Calculated properties

Within a mean-field microkinetic model on rev-vdW-DF2 (worse than guessing on published processes), the thermal ALD process for CoSi2 with Co2(CO)8 as the first precursor and Si2H6 as the second reactant on Co- and Si-co-terminated CoSi2(110) (doses: 10 Pa for 2 s then 100 Pa for 10 s, with 5 s purges) (remark: this model missed its lab check; growth from the precursor alone may be false; the model has no sink for the precursor's carbon, so any that stays limits growth; unlimited, CVD-like growth from an endless supply of gas, with solid C favoured; the amount may depend on the film's assumed reach) is found to have a net growth per cycle (GPC) of Co at 200 °C of 31 atoms/nm², a net growth per cycle (GPC) of Si at 200 °C of 62 atoms/nm², a net growth per cycle (GPC) of Co at 300 °C of 53 atoms/nm², a net growth per cycle (GPC) of Si at 300 °C of 110 atoms/nm², a net growth per cycle (GPC) of Co at 400 °C of 110 atoms/nm² and a net growth per cycle (GPC) of Si at 400 °C of 220 atoms/nm².